With DFT-r2SCAN, we obtain for the complex formed by a N substitutional and an In substitutional in diamond cubic elemental silicon a ΔE relative to the closest pair (lowest found, q = 0, d = 3.85 Å) of 1.28 eV, a ΔE relative to the closest pair (lowest found, q = 0, d = 4.52 Å) of 1.57 eV and a ΔE relative to the closest pair (lowest found, q = 0, d = 5.45 Å) of 1.54 eV.
With DFT-r2SCAN, we obtain for the complex formed by a La dopant on a Zr site and a C dopant on an O site in m-zirconium(IV) oxide a ΔE relative to the closest pair (lowest found, q = -3, d = 4.63 Å) of -0.44 eV and a ΔE relative to the closest pair (lowest found, q = -3, d = 4.94 Å) of -0.57 eV.
With DFT-r2SCAN, we obtain for In on Zn's site next to Sn on Zn's site in wurtzite ZnO in P63mc a ΔE relative to the closest pair (lowest found, q = +3, d = 4.56 Å) of -0.28 eV.
Calculations on B on Si's site next to O on C's site in 4H-SiC in P63mc with DFT-r2SCAN yield a ΔE relative to the closest pair (lowest found, q = +1, d = 3.61 Å) of 1.65 eV.
Calculations on the complex formed by a Ti dopant on a Hf site and a Ca dopant on a Hf site in baddeleyite-type hafnium(IV) oxide with DFT-r2SCAN yield a ΔE relative to the closest pair (lowest found, q = -2, d = 4.54 Å) of 0.26 eV.
With DFT-r2SCAN, we obtain for the complex formed by a S dopant on an O site and an Al dopant on a Ga site in beta-gallium sesquioxide in #12 a ΔE relative to the closest pair (lowest found, q = 0, d = 3.53 Å) of -0.16 eV, a ΔE relative to the closest pair (lowest found, q = 0, d = 3.65 Å) of -0.15 eV and a ΔE relative to the closest pair (lowest found, q = 0, d = 4.4 Å) of -0.23 eV.
Calculations on the complex formed by an In dopant on a Ga site and a C dopant on a N site in wurtzite gallium mononitride with DFT-r2SCAN yield a ΔE relative to the closest pair (lowest found, q = -1, d = 3.23 Å) of -0.21 eV, a ΔE relative to the closest pair (lowest found, q = -1, d = 3.73 Å) of -0.13 eV, a ΔE relative to the closest pair (lowest found, q = -1, d = 3.74 Å) of -0.11 eV and a ΔE relative to the closest pair (lowest found, q = -1, d = 4.54 Å) of -0.06 eV.
With DFT-r2SCAN, we obtain for the complex formed by a Zr dopant on an Al site and a Ti dopant on an Al site in wurtzite aluminium nitride in #186 a ΔE relative to the closest pair (lowest found, q = +2, d = 4.37 Å) of -0.14 eV.